Ru(tmm) adsorbed on Al/Ru-terminated RuAl(110), tmm: trimethylenemethane / rev-vdW-DF2 / Bader net charge Q_ads -0.90 e / work function change upon adsorption at one adsorbate per 1.01 nm² -0.73 eV / largest harmonic frequency of the adsorbed species 3083 cm^-1
SiH3SiH2SiH2 adsorbed on Si-terminated MnP-type RhSi(011) (axes b < a < c) precovered with 4.4 CH2CHCH2 per nm², 1.58 nm² cell / rev-vdW-DF2 (remark: a bond is so stretched that an adsorbate may be little more than its pieces; the layer rearranges into a higher form than its reference, and a lower one may exist) / Bader net charge Q_ads 0.44 e / change in work function due to adsorption -0.12 eV / largest harmonic frequency of the adsorbed species 2151 cm^-1